First-principles data

When tetragonal ordered Cd0.8Hg0.2S (I-4) is calculated with PBE, the compression modulus is 53 GPa.